Calculated properties

Compound, Symmetry, Case, Method, Remark, Result
ordered Ge0.6Si0.4, R-3m, -, r2SCAN, without LO-TO splitting, top zone-centre optical mode 482 cm^-1
Li2PbGeS3Se, Cm, +2% biaxial strain in the (010) plane, PBEsol, -, E_strained − E_unstrained 3.647 meV per atom; half-trace of the in-plane stress tensor (compression negative) 1.338 GPa
PoSe2, C2/m, -, HLE17, -, reciprocal of the direction-averaged inverse hole effective mass 0.320 m_e
PdTeO4, C2/c, -, PBEsol, without LO-TO splitting, top zone-centre optical mode 668 cm^-1
ordered MoIn0.5Ga0.5O3, Pm, -, rev-vdW-DF2+U, doubtful, degree of spin polarisation around EF 84.27 %
ordered Sc0.25Ga0.25Al0.5N, P-42m, -, PET-MAD-S 1.6+D3(BJ) (machine-learned potential), without LO-TO splitting, top zone-centre optical mode 733 cm^-1
ZrIr2Pd, P4/mmm, on the lattice of ZrIr2Ni, r2SCAN, -, in-plane ρλ product 8.350 10⁻¹⁶ Ω m²; ρλ figure of merit for c-axis transport 10.86 10⁻¹⁶ Ω m²
ordered Ba0.5Sr0.5O2, Pmmm, 1 + 1 superlattice, DD-r2SCANH, -, theoretical bandgap 5.5 eV
TaW2MoAs4, Pmm2, on the lattice of TaW2MoP4, HSE06, -, density of states within about 0.2 eV of the Fermi energy 0.372 states/eV per atom
SrIn2O4, Pnma, -, PBEsol, -, lowest zone-center optical phonon frequency (negative if imaginary) 68.94 cm^-1; average high-frequency dielectric constant 4.681; directionally averaged long-wavelength refractive index 2.163
Zn2HgTe3, I212121, -, rVV10, doubtful: it includes the strain energy of another functional's geometry, formation energy -0.2 eV/atom
MgTi4SnC2, P-6m2, -, r2SCAN+rVV10, -, V/N 15 Å^3/atom
Zr2Cr3Ir, R-3m, on the lattice of Zr2V3Ir, mBEEF, -, density of states within about 0.2 eV of the Fermi energy 1.190 states/eV per atom
PdPtSn4, P4/mmm, -, HISS+SOC, -, density of states within about 0.2 eV of the Fermi energy 0.230 states/eV per atom
CoBiS, Pmn21, +2.25% biaxial strain in the (010) plane, HSE06, -, E_strained − E_unstrained 11.52 meV per atom; half-trace of the in-plane stress tensor (compression negative) 4.359 GPa
Pb3ZnSTe2Se, Pm, -, TASK, -, theoretical bandgap 1.7 eV